Nb2TiZnO8 [P2, No. 3], neutral vacant O site (site 2 of 4), 24-atom cell, from the pure elements / MACE-MPA-0+D3(BJ) (machine-learned potential) / ΔEf 4.69 eV
Al7Ag [R-3m, No. 166], neutral H in an interstitial position, 32-atom cell, Ag-rich / r2SCAN / ΔEf 0.82 eV